First-principles data

180° polarization domain wall on the (010) plane of orthorhombic ZrO2 (space group No. 29, Pca2_1), locally Pbca wall with reversed tetragonal distortion and in-register polar layers, strained +3% along a and 0% along b by LDA on r2SCAN+rVV10 geometries (remark: not checked against measurements) -> DW energy -7 mJ/m²
zincblende indium phosphide [#216], indium self-interstitial, M_tot = 0 μ_B at q = +3, M_tot = 1 μ_B at q = +2 by HISS (remark: such values missed their lab check) -> relaxation energy in charge state +3, from the equilibrium geometry of charge state +2 0.21 eV, Huang–Rhys factor S for relaxation in charge state +3 from the geometry of charge state +2 7.6, 1D effective phonon energy ħΩ, charge +3, +3/+2 CCD 27 meV, relaxation energy in charge state +2, from the equilibrium geometry of charge state +3 0.19 eV, Huang–Rhys factor S for relaxation in charge state +2 from the geometry of charge state +3 6.9, 1D effective phonon energy ħΩ, charge +2, +3/+2 CCD 26 meV
H transfer from adsorbed SiH3CH3 to the Mo/Si-terminated tetragonal MoSi2(110) surface to give SiH2CH3* and H* by harmonic transition-state theory on optB88-vdW//rev-vdW-DF2 (remark: the same calculation in rev-vdW-DF2 missed its lab check on barriers; an earlier saddle may be higher) -> log10(k1/s⁻¹), forward step, T = 200 °C 12.7, log10(k1/s⁻¹), forward step, T = 300 °C 12.7, log10(k1/s⁻¹), forward step, T = 400 °C 12.8, log₁₀(k_−1/s⁻¹), reverse step, per site with θ = 1 for each reacting adsorbate, T = 300 °C 12.4, common logarithm of the reaction probability per molecule striking the surface from the gas at 300 °C 0.0
amorphous AlF3, reaction Al* + 3 F* + 2 NH3(g) → Al vacancy + AlF3(NH3)2(g) at a top Al atom (originally bonded to 5 F), 1.39 nm² cell by r2SCAN+rVV10 (remark: not checked against measurements; one site of one small amorphous model) -> net reaction energy per atom removed 1.55 eV
zinc-blende ZnS(110), with one H2S for each top Zn, a third of them split into SH and H, band of the symmetric Si-C stretch of CH3 bonded to Si (one mode per cell) at the reacting site after the step S-H* + SiMe3(NMe2) → S-SiMe3* + HNMe2, 1.2 nm² cell by GGA-PBEsol (remark: not checked against measurements; the product may have lower forms; rough, from few k-points) -> in-plane infrared intensity Ix + Iy per cell 2.1 km/mol
clean silicon (111) surface with a 2×2 array of adatoms, reaction PH2C(CH3)3(g) → PHC(CH3)3* + H* (dissociative adsorption; PHC(CH3)3 goes to the Si rest atom and H to the Si adatom) at an adatom and the nearest rest atom (bare Si and bare Si), slab model with a 1.54 nm² lateral cell by transition-state theory on r2SCAN+rVV10 (remark: this method missed its lab check on barriers; the path was followed in a higher electronic state; the surface has already gained unpaired spins) -> log10 of the rate constant in s⁻¹ from the adsorbed state at 400 °C 11.1, log10 of the rate constant in s⁻¹ from the adsorbed state at 600 °C 11.5, log10 of the rate constant in s⁻¹ from the adsorbed state at 800 °C 11.8, log10 of the rate constant in s⁻¹ from the adsorbed state at 1000 °C 12.0
B1 magnesium oxide, vanadium-on-magnesium substitution, charge +2, spin 1/2, about D4h symmetry, nucleus: Mg with 6 O at 2.06 to 2.13 Å, 3.01 Å from the atom with the most spin, mean of 4 alike by DD-PBE0 on HSE06 geometries -> e²qQ/h for ²⁵Mg -1.61 MHz, site spin magnetisation (Voronoi-cell integration) 0.001 electrons
wurtzite GaN [P63mc], Fe on Ga's site next to interstitial N, charge -1, spin 3/2, about Cs symmetry, nucleus: N with 3 Ga at 1.91 Å and 1 Fe at 2.10 Å, 2.1 Å from the atom with the most spin by PBEsol on HSE06 geometries -> isotropic ¹⁴N hfcc 6.79 MHz, dipolar hyperfine coupling T of ¹⁴N (A∥ = A_iso + 2T) 1.08 MHz, CQ(¹⁴N) -0.95 MHz, site spin magnetisation (Voronoi-cell integration) 0.102 electrons
a-Ga-Zn-O (cation ratio Ga:Zn = 1:1), O atom (bonded to 2 Ga and 1 Zn; 3.94 Å from the defect) at an O vacancy (charge +2; the missing O was bonded to 2 Ga and 2 Zn; nearest metals Ga at 2.2 Å, Zn at 2.4 Å, Zn at 2.5 Å, Ga at 2.6 Å and Ga at 3.2 Å) by r²SCAN (remark: such values missed their lab check; a learned potential made the glass) -> oxygen-17 quadrupolar coupling C_Q 5.19 MHz, asymmetry parameter of the nuclear quadrupole interaction 0.23
the transition state in the aqueous cleavage of the Ge-H bond of GeH(SiH3)2-H (a cluster model of SiGe) by NH2O⁻, 3 further explicit waters, etchant at 1 mol/L, direct path with no adduct; at this point: Ge-O forms, Ge-H breaks and 2 H transfers by ωB97M-V/SMD//B3LYP-D4 -> Wiberg index of the scissile Ge–H bond to the leaving group 0.15, IAO atomic charge at the Ge centre 0.40 e, IAO charge q(H) of the leaving atom -0.29 e, bond order (Wiberg) of the nascent Ge–O bond 0.56
(101)-oriented α-cristobalite SiO2 with a single-silanol surface concentration of 4.9 × 10¹⁴ cm⁻², Mn atom (in C5H5Mn; bonded to 5 C, and to 2 O of the surface) of the adsorbed product of the step O-H* + MnCp2 → O-Mn(C5H5)* + CpH, adsorption density 0.61 nm⁻² by PBEsol ΔSCF on r2SCAN+rVV10 geometries (remark: not checked against measurements; the product may have lower forms; less sure, as electrons probably drifted into a level that the hole pulls down; about the mean of a spin-split line; less sure for a transition metal in a compound) -> core-level Mn 2p3/2 binding-energy shift (relative to Mn bonded to 8 C in gaseous Mn(MeCp)(CO)3) 0.05 eV
2H-aluminum nitride, nitrogen self-interstitial, M_tot = 2 μ_B at q = +1, M_tot = 1 μ_B at q = 0 by HSE06 -> ΔQ in the one-dimensional configuration coordinate diagram (+1/0) 2.07 amu^½ Å, peak atomic displacement for the +1/0 charge-state pair 0.37 Å